Computed values

## GeTiO₃, Sb-on-Ge substitution (Sb_{Ge}) in a sheet, x_Sb = 25%
DFT-LDA results
remark: doubtful
work function φ: 3.53 eV

## monoclinic ordered NiPtGe₀.₅Si₁.₅ in #6
revTPSS results
remark: doubtful: it includes the strain energy of another functional's geometry
enthalpy of formation: -0.55 eV/atom

## KCoNiIn9 in P-6m2
MACE-MPA-0 (machine-learned potential) results
G_Hill: 17.87 GPa
E_VRH: 46.73 GPa
largest normal-mode wavenumber at the simulation cell's Brillouin-zone center: 212.2 cm⁻¹
E_mix (ref. KCo₂In₉ and KNi₂In₉, both P6/mmm): -0.296 meV atom⁻¹
VRH Poisson's ratio: 0.308
speed of sound (longitudinal, polycrystalline): 3.107 km/s

## orthorhombic Y₃AlO₆ in #36
mBJ results
remark: doubtful
conduction-band effective mass: 2.32 m_e

## CuAl2-type iron digermanide(101) surface, thickness t = 7.5 Å
GGA-PBE results
remark: not the ground state
work function φ: 4.23 eV

## tetragonal LaCu₂Sn₂(100) surface in #129, thickness t = 6.7 Å
GGA-PBEsol results
mean distance to the closest neighbouring atom: 2.715 Å
film thickness t from the outermost nuclear positions: 4.965 Å
minimum interatomic distance: 2.517 Å

## tetragonal ordered KLiHf₀.₅Ti₀.₅N₂ in #121
GGA-PBE results
direction-averaged optical dielectric constant: 5.308
n_avg (long-wavelength limit, mean over directions): 2.304
birefringence (n_e − n_o): -0.676

## CuPt-ordered In₀.₅Ga₀.₅P
r²SCAN results
G_Hill: 42.74 GPa
E_VRH: 107.8 GPa
single-crystal elastic constant C11: 137.0 GPa
single-crystal elastic constant C12: 45.62 GPa
single-crystal elastic constant C13: 39.55 GPa
single-crystal elastic constant C33: 156.2 GPa

## rhombohedral ZrTaC₂ in #166
SCAN results
density of states N(E) averaged over approximately E_F ± 0.4 eV: 0.268 states/eV per atom

## monoclinic ZrTaSnS₆ in #8, nanosheet, number of layers: 1
DFT-LDA results
remark: doubtful: it includes the strain energy of another functional's geometry
enthalpy of formation: -1.09 eV/atom

## MnP-type platinum monogermanide(010) surface in #62, thickness t = 7.5 Å
optB88-vdW results
work function φ: 4.95 eV

## NaLiTa2O6 in R3
MACE-MPA-0 (machine-learned potential) results
single-crystal elastic constant C44: 65.38 GPa
VRH Poisson's ratio: 0.222
speed of sound (longitudinal, polycrystalline): 5.347 km/s
transverse sound velocity v_t of the polycrystalline aggregate: 3.197 km/s
Debye temperature Θ_D from the average sound velocity: 463.8 K

## Ta2WNb2MoC3N3 in Cm
r²SCAN+rVV10 results
density of states N(E) averaged over approximately E_F ± 0.4 eV: 0.291 states/eV per atom

## rhombohedral ordered In₀.₅Ga₀.₅P₀.₅As₀.₅(112̄0) surface in #160, thickness t = 6.2 Å
GGA-PBE results
calculated E_gap: 0.56 eV

## KNaBaSnO4 in P-1
MACE-MPA-0 (machine-learned potential) results
incompressibility: 43 GPa

## monoclinic ordered HfGe₀.₅Si₀.₅O₄ in #5, neutral vacancy on the O sublattice (V_{O}) (next to 1 Ge), supercell of 24 atoms
HSE06@PBE results
calculated largest eigenvalue gap in the neighborhood of the Fermi level: 4.486 eV
calculated HOMO-LUMO gap: 4.486 eV

## orthorhombic TiVCo₂Si₂(100) surface in #31, thickness t = 3.6 Å
GGA-PBE results
work function φ: 4.57 eV

## YPaO4 in I41/amd, (110) surface, 5.7 Å film
r²SCAN results
surface energy: 1.45 J m-2

## orthorhombic titanium monoboride(010) surface in #62, thickness t = 7.6 Å
PET-MAD-S 1.6 (machine-learned potential) results
surface energy: 3.27 J m-2

## orthorhombic ordered Sn₀.₅Ge₀.₅S₀.₅Se₀.₅ in #26, nanosheet, 3-layer-thick film
rev-vdW-DF2 results
mean distance to the closest neighbouring atom: 2.566 Å
out-of-plane distance between the outermost atoms: 13.78 Å
average spacing between adjacent layers: 5.468 Å

## orthorhombic Li₂AgCl₃(010) surface in #71, thickness t = 10.5 Å
HSE results
calculated E_gap: 4.63 eV

## MoPt2Si3 in Pmc21, neutral Pt vacancy (5-fold site), 24-atom cell
r²SCAN results
mean radial displacement of the defect's first coordination shell (positive outward): -0.077 Å
maximum host-atom displacement: 0.190 Å

## phi-AgIn₂ in #140
r²SCAN results
remark: doubtful
density of states N(E) averaged over approximately E_F ± 0.4 eV: 0.379 states/eV per atom

## Ga5As2Sb3 in R3m, (11-20) surface, 4.3 Å film
GGA-PBEsol results
calculated E_gap: 1.21 eV